{"formula": "La6In2GaGe", "sg": "F222", "xc": "LDA (VWN)", "electronic density of states near the Fermi level (within about 0.4 eV) [states/eV per atom]": 0.961}